Calculated properties

- reaction Mo(CH2CHCH2)Cp(CO)2* → Mo(CH2CHCH)Cp(CO)2* + H* on Mo(110) precovered with 11.4 O per nm², lateral cell area: 1.75 nm²: rev-vdW-DF2 (remark: this method missed its lab check on clean surfaces' barriers; the layer has a lower arrangement that the search missed; the layer rearranges into a higher form than its reference, and a lower one may exist) apparent activation barrier, referenced to the gas-phase reactant -1.16 eV, transition-state destabilization relative to the clean surface, both energies referenced to the gas (positive = less stable) 3.23 eV